Simulation summary

| compound | symmetry | system | method | remark | result |
|---|---|---|---|---|---|
| hexagonal Fe3InSn2 | P6/mmm, hexagonal | - | DFT (PBEsol) | not the ground state | minimum optical phonon frequency ω_min at the Γ point (imaginary modes negative) 82.84 1/cm |
| cubic CdCoAl4O8 | F-43m, cubic | using the CoCuAl4O8 cell parameters | DFT (PBEsol) | - | maximum site-projected spin moment 2.408 Bohr magnetons |